NaCoF6 (space group R-3m) / r2SCAN+U shifted to the HSE06 gap / refractive index perpendicular to the c axis at 589 nm 2.07 / refractive index nc at 589 nm 2.12
C16H16ClN3O4 (space group P-1) / r2SCAN+rVV10 shifted to the HSE06 gap / refractive index for 589 nm light polarised at an angle of 51° to the a-axis 1.67 / refractive index for 589 nm light polarised at an angle of 50° to the a-axis 1.72 / 589 nm refractive index along an indicatrix axis inclined at 26° to b 1.84
Na3AlSe3 (space group P21/c) / r2SCAN+rVV10 shifted to the HSE06 gap / refractive index n along [010] at λ = 589 nm 2.13 / refractive index for 589 nm light polarised at an angle of 47° to the a-axis 2.14 / n (λ = 589 nm, E at 18° to c) 2.15
RbSrBrCl2 (space group P4/mbm) / r2SCAN+rVV10 shifted to the HSE06 gap / refractive index perpendicular to the c axis at 589 nm 1.64 / refractive index nc at 589 nm 1.66
C5H9NO3S (space group P-1) / r2SCAN+rVV10 shifted to the HSE06 gap / 589 nm refractive index along an indicatrix axis inclined at 26° to b 1.54 / n (λ = 589 nm, E at 53° to c) 1.72 / n (λ = 589 nm, E at 40° to c) 1.95
CaWP2O8 (space group C2/m) / r2SCAN+U shifted to the HSE06 gap / refractive index n along [010] at λ = 589 nm 1.81 / n (λ = 589 nm, E at 16° to c) 1.84 / refractive index for 589 nm light polarised at an angle of 18° to the a-axis 1.90
K2Ir(IO3)6 (space group R-3) / r2SCAN shifted to the HSE06 gap / refractive index perpendicular to the c axis at 589 nm 2.18 / refractive index nc at 589 nm 2.16
Fe2Ca3N4 (space group Imm2) / r2SCAN shifted to the HSE06 gap / a-axis refractive index at 589 nm 2.50 / refractive index n along [010] at λ = 589 nm 3.41 / refractive index nc at 589 nm 2.67
YDy2Na3Te6 (space group C2/m) / r2SCAN+rVV10 shifted to the HSE06 gap / refractive index at 589 nm normal to the ab plane 2.72 / refractive index n along [010] at λ = 589 nm 3.02 / a-axis refractive index at 589 nm 3.02
YAgRbBr5 (space group C2/c) / r2SCAN+rVV10 shifted to the HSE06 gap / refractive index for 589 nm light polarised at an angle of 31° to the a-axis 1.84 / n (λ = 589 nm, E at 49° to c) 1.87 / refractive index n along [010] at λ = 589 nm 1.88
C8H4K2O4 (space group P21/c) / r2SCAN+rVV10 shifted to the HSE06 gap / refractive index n along [010] at λ = 589 nm 1.57 / n (λ = 589 nm, E at 38° to c) 1.81 / refractive index for 589 nm light polarised at an angle of 14° to the a-axis 1.89
C24H28F10N2O6 (space group P-1) / r2SCAN+rVV10 shifted to the HSE06 gap / n (λ = 589 nm, E at 43° to c) 1.49 / 589 nm refractive index along an indicatrix axis inclined at 48° to b 1.68 / refractive index for 589 nm light polarised at an angle of 30° to the a-axis 1.73
K2SiO3 (space group Cmce) / r2SCAN shifted to the HSE06 gap / a-axis refractive index at 589 nm 1.57 / refractive index n along [010] at λ = 589 nm 1.58 / refractive index nc at 589 nm 1.57 [expt.: K2SiO3 (phase not stated): refractive index 1.528 (at 589 nm, greatest principal value, 298 K), refractive index 1.521 (at 589 nm, middle principal value, 298 K)]
ordered Hf0.75Ti0.25O2 (space group P-1) / r2SCAN shifted to the HSE06 gap / 589 nm refractive index along an indicatrix axis inclined at 10° to b 2.14 / refractive index for 589 nm light polarised at an angle of 26° to the a-axis 2.22 / n (λ = 589 nm, E at 16° to c) 2.23
MnMgCa3O6 (space group R-3c) / r2SCAN+U shifted to the HSE06 gap / refractive index perpendicular to the c axis at 589 nm 2.05 / refractive index nc at 589 nm 2.09
RbHS2O7 (space group P21/c) / r2SCAN shifted to the HSE06 gap / refractive index n along [010] at λ = 589 nm 1.52 / n (λ = 589 nm, E at 34° to c) 1.53 / refractive index for 589 nm light polarised at an angle of 50° to the a-axis 1.56
K2TiGeS5 (space group Cmc21) / r2SCAN+rVV10 shifted to the HSE06 gap / a-axis refractive index at 589 nm 2.67 / refractive index n along [010] at λ = 589 nm 2.52 / refractive index nc at 589 nm 2.37
Na3ThP3O11 (space group P-1) / r2SCAN shifted to the HSE06 gap / 589 nm refractive index along an indicatrix axis inclined at 21° to b 1.64 / n (λ = 589 nm, E at 40° to c) 1.64 / refractive index for 589 nm light polarised at an angle of 5° to the a-axis 1.65
Al2O3 (space group P-31c) / r2SCAN shifted to the HSE06 gap / refractive index perpendicular to the c axis at 589 nm 1.70 / refractive index nc at 589 nm 1.69 [expt.: Al2O3 (corundum, R-3c): refractive index 1.763 (single crystal, in the basal plane, ruby); Al2O3 (sapphire, R-3c): refractive index 1.77 (single crystal, at 500 nm, along c)]
Tl2Te3O7 (space group P-1) / r2SCAN shifted to the HSE06 gap / n (λ = 589 nm, E at 33° to c) 2.14 / 589 nm refractive index along an indicatrix axis inclined at 65° to b 2.27 / refractive index for 589 nm light polarised at an angle of 24° to the a-axis 2.36
Li2PbTcCl8 (space group P-1) / r2SCAN+rVV10 shifted to the HSE06 gap / 589 nm refractive index along an indicatrix axis inclined at 31° to b 2.01 / refractive index for 589 nm light polarised at an angle of 26° to the a-axis 2.15 / n (λ = 589 nm, E at 9° to c) 2.30
InAtBr (space group Cm) / r2SCAN shifted to the HSE06 gap with spin–orbit coupling / n (λ = 589 nm, E at 25° to c) 2.25 / refractive index for 589 nm light polarised at an angle of 13° to the a-axis 2.55 / refractive index n along [010] at λ = 589 nm 2.94
Rb2Bi2Se3O9F2 (space group Cm) / r2SCAN shifted to the HSE06 gap / refractive index for 589 nm light polarised at an angle of 37° to the a-axis 1.89 / n (λ = 589 nm, E at 40° to c) 1.96 / refractive index n along [010] at λ = 589 nm 1.99
Ba4FePu3O12 (space group P-1) / r2SCAN+U shifted to the HSE06 gap / 589 nm refractive index along an indicatrix axis inclined at 53° to b 2.19 / refractive index for 589 nm light polarised at an angle of 54° to the a-axis 2.36 / n (λ = 589 nm, E at 53° to c) 2.38
IrTaSe4 (space group Pmn21) / r2SCAN+rVV10 shifted to the HSE06 gap / a-axis refractive index at 589 nm 3.80 / refractive index n along [010] at λ = 589 nm 3.84 / refractive index nc at 589 nm 3.64
SnAu2K2S4 (space group P-1) / r2SCAN+rVV10 shifted to the HSE06 gap / refractive index for 589 nm light polarised at an angle of 28° to the a-axis 2.29 / n (λ = 589 nm, E at 34° to c) 2.41 / 589 nm refractive index along an indicatrix axis inclined at 52° to b 2.44
C10H8N2S (space group P-1) / r2SCAN+rVV10 shifted to the HSE06 gap / RI (λ = 589 nm, close to the ac-plane normal) 1.70 / refractive index for 589 nm light polarised at an angle of 5° to the a-axis 1.95 / n (λ = 589 nm, E at 17° to c) 2.14
Pa3PtCs2O12 (space group R-3m) / r2SCAN shifted to the HSE06 gap / refractive index perpendicular to the c axis at 589 nm 1.68 / refractive index nc at 589 nm 1.51
CsNO3 (space group Pmmn) / r2SCAN shifted to the HSE06 gap / a-axis refractive index at 589 nm 1.46 / refractive index n along [010] at λ = 589 nm 1.70 / refractive index nc at 589 nm 1.69 [expt.: CsNO3 (P31): refractive index 1.55 (at 589 nm, in the basal plane, 298 K); CsNO3 (trigonal, P31m): refractive index 1.56 (at 589 nm, along c)]
ULaO2I2 (space group P4mm) / r2SCAN+rVV10 shifted to the HSE06 gap / refractive index perpendicular to the c axis at 589 nm 2.68 / refractive index nc at 589 nm 2.36
LaF3 (space group Pmmn) / r2SCAN shifted to the HSE06 gap / a-axis refractive index at 589 nm 1.67 / refractive index n along [010] at λ = 589 nm 1.65 / refractive index nc at 589 nm 1.64 [expt.: LaF3 (P-3c1): refractive index 1.639 (single crystal, at 325 nm, in the basal plane, 300 K), refractive index 1.6022 (single crystal, at 546.1 nm, along c)]
FeH3C4PO4 (space group Cc) / r2SCAN+rVV10 shifted to the HSE06 gap / refractive index for 589 nm light polarised at an angle of 22° to the a-axis 1.86 / n (λ = 589 nm, E at 39° to c) 1.90 / refractive index n along [010] at λ = 589 nm 1.90